crystal & symmetry & theory & remark & total magnetic moment per atom [Bohr magnetons per atom] \\
\hline
Ag11CuV12F72 (silver copper vanadium fluoride) & C2/m & r2SCAN meta-GGA & the magnetic order is undecided & 0.00 \\
Nb10Ge6S & P-31m & r2SCAN meta-GGA & - & 0.00 \\